Computed values

At the ωB97M-V//ωB97X-D3(BJ) level, gaseous IF (name: iodine monofluoride) shows an I 5p contribution to the orbital from which the electron is removed in vertical ionisation of 90 %, a F 2p contribution to the orbital from which the electron is removed in vertical ionisation of 9 % and an RMS radius of the orbital vacated by vertical ionization of 1.5 Å.